DFT results

When a Ti-for-Zr substitution in polar orthorhombic ZrO₂ is calculated with DD-RSH-CAM, the dNN(Ti–O) at q = +2 is 1.85 Å, the off-centre displacement of the Ti atom at charge +2 is 0.39 Å, the dNN(Ti–O) at q = 0 is 1.83 Å, the off-centre displacement of the Ti atom at charge 0 is 0.19 Å, the dNN(Ti–O) at q = -1 is 2.02 Å and the off-centre displacement of the Ti atom at charge -1 is 0.10 Å.
When Ti at an interstitial site in zeta-Nb₂O₅ is calculated with r2SCAN, the dNN(Ti–O) at q = +4 is 1.83 Å and the dNN(Ti–O) at q = +3 is 1.87 Å.
We ran HSE06 on a Ti-for-Zr substitution in orthorhombic PbZrO₃ (remark: this charge state isn't settled) and found that its dNN(Ti–O) at q = +2 is 1.81 Å, its off-centre displacement of the Ti atom at charge +2 is 0.20 Å, its dNN(Ti–O) at q = 0 is 1.85 Å, its off-centre displacement of the Ti atom at charge 0 is 0.10 Å, its dNN(Ti–O) at q = -1 is 1.95 Å and its off-centre displacement of the Ti atom at charge -1 is 0.03 Å.
When Ti at an interstitial site in B-Ta₂O₅ is calculated with r2SCAN, the dNN(Ti–O) at q = +4 is 1.86 Å and the dNN(Ti–O) at q = +3 is 1.90 Å.
We ran HSE06 on Ti on W's site beside O on Se's site in free-standing monolayer 2H-WSe2 (remark: such sites, shapes and spins missed their lab check) and found that its minimum Ti–O distance for defect charge +1 is 1.94 Å, its q_Bader(Ti), charge state +1 is 1.71 e, its minimum O–Ti distance for defect charge +1 is 1.94 Å, its q_Bader(O), charge state +1 is -1.19 e, its minimum Ti–O distance for defect charge 0 is 1.97 Å and its q_Bader(Ti), charge state 0 is 1.71 e.
We ran r2SCAN on Ti on Si's site in Si2ON2 (Cmc21) and found that its dNN(Ti–O) at q = 0 is 1.80 Å, its off-centre displacement of the Ti atom at charge 0 is 0.10 Å, its dNN(Ti–O) at q = -1 is 1.85 Å, its off-centre displacement of the Ti atom at charge -1 is 0.20 Å, its dNN(Ti–O) at q = -2 is 1.83 Å and its off-centre displacement of the Ti atom at charge -2 is 0.50 Å.
We ran HSE06 on Ti on Li's site in ferroelectric LiNbO3 (R3c) and found that its dNN(Ti–O) at q = +3 is 1.90 Å, its off-centre displacement of the Ti atom at charge +3 is 0.08 Å, its dNN(Ti–O) at q = +2 is 2.02 Å, its off-centre displacement of the Ti atom at charge +2 is 0.14 Å, its dNN(Ti–O) at q = +1 is 1.98 Å and its off-centre displacement of the Ti atom at charge +1 is 0.23 Å.
When Ti at an interstitial site in YAG (Y₃Al₅O₁₂) (Ia-3d) is calculated with DD-RSH-CAM, the dNN(Ti–O) at q = +4 is 1.79 Å, the dNN(Ti–O) at q = +3 is 1.79 Å, the dNN(Ti–O) at q = +2 is 1.95 Å, the dNN(Ti–O) at q = 0 is 2.11 Å, the dNN(Ti–O) at q = -1 is 2.12 Å and the dNN(Ti–O) at q = -2 is 2.14 Å.
We ran r2SCAN on Ti at an interstitial site in monoclinic HfO₂ (P2₁/c) (remark: this charge state isn't settled) and found that its dNN(Ti–O) at q = +2 is 1.93 Å and its dNN(Ti–O) at q = 0 is 2.04 Å.
When a Ti-for-Y substitution in cubic Y₂O₃ (on the 8a site with 6 O neighbours at a mean 2.28 Å) is calculated with DD-RSH-CAM (remark: this charge state isn't settled), the dNN(Ti–O) at q = +1 is 1.99 Å, the off-centre displacement of the Ti atom at charge +1 is 0.02 Å, the dNN(Ti–O) at q = 0 is 2.14 Å, the off-centre displacement of the Ti atom at charge 0 is 0.00 Å, the dNN(Ti–O) at q = -1 is 2.30 Å and the off-centre displacement of the Ti atom at charge -1 is 0.00 Å.